DFT results

crystal  space group  system  theory  remark  result
Cs2LiInCl6  Fm-3m  O substituting for Cl, 8.33% O  HSE06@PBE  doubtful  calculated largest eigenvalue gap in the neighborhood of the Fermi level 2.614 eV
In2AsSb  P3m1  (11-20) surface, 9.1 Å film  DFT (PBE)  -  surface formation energy 0.29 J/m²
NaCl-type LaSe  -  neutral vacant Se site, 32-atom cell  DFT (PBE)  -  D(E) averaged from about 0.4 eV below to about 0.4 eV above E_F 0.651 states/eV per atom
Cu2HfZr3  Cm  -  DFT (PBEsol)  -  Zr–neighbour distance averaged over the 4 closest atoms 2.790 Å; Hf–neighbour distance averaged over the 4 closest atoms 2.731 Å
tetragonal CdZn2S2Se  I-4m2, tetragonal  (100)-oriented surface, 9.9 Å film  MS2  -  calculated E_g^dir 2.055 eV
lautite (CuAsS)  Pnma  (001) surface, 8.0 Å film  DFT-LDA  -  calculated band gap 0.00 eV
trigonal ZrSnS4  P-3m1, trigonal  neutral vacant S site (next to 3 Zr), 24-atom cell  PBE+D3(BJ)  -  average displacement of first-nearest-neighbor atoms away from the defect site 0.067 Å; maximum atomic displacement in the host lattice 0.070 Å
orthorhombic Pd5Al3  Pbam, orthorhombic  -  LAK  -  D(E) averaged from about 0.4 eV below to about 0.4 eV above E_F 0.310 states/eV per atom
KLiNb2O6  C2  -  DFT (PBEsol)  doubtful  lattice constant b 9.576 Å
C49-TiSi2  -  neutral vacant Si site (8-fold site), 30-atom cell, Si-rich  DFT-LDA  doubtful: it includes the strain energy of another functional's geometry  formation energy 1.61 eV
cubic ordered ZnTe0.75Se0.25  P-43m, cubic  -  PBE+D3(BJ)  -  harmonic average of the effective mass of holes over crystal directions 0.187 m0; isotropic shear modulus μ (Hill approximation) 23.72 GPa; polycrystalline Young's modulus (Hill) 61.75 GPa; highest zone-center phonon frequency of the computed cell 198.2 cm⁻¹; enthalpy of mixing ΔH_mix from the F-43m end members ZnTe and ZnSe 14.87 meV/atom; VRH Poisson's ratio 0.301
orthorhombic In2B2AsP3  Fmm2, orthorhombic  -  MACE-MPA-0 (machine-learned potential)  doubtful: it relaxed to a cell whose proportions differ from the given one's by over 8%  longitudinal sound velocity v_l (polycrystalline) 4.699 km s⁻¹; transverse elastic wave velocity in the polycrystal 2.155 km s⁻¹; Debye temperature from elastic constants 272.6 K
orthorhombic BAlN2  Pmn2_1, orthorhombic  (010)-oriented surface, 10.1 Å film  DFT (r2SCAN)  -  conduction band minimum below the vacuum level 4.70 eV
hexagonal Y2ScAlO6  P-6m2, hexagonal  (11-20)-oriented surface, 7.0 Å film  DFT (PBEsol)  -  surface formation energy 1.13 J/m²
CuPN2  I-42d  (110) surface, 7.7 Å film  DFT-LDA  -  E_vac − E_VBM 5.97 eV
rhombohedral Sn2SO3  R-3m, rhombohedral  neutral vacant Sn site (6-fold site), 24-atom cell, from the pure elements  SCAN  doubtful: it includes the strain energy of another functional's geometry  formation energy 10.16 eV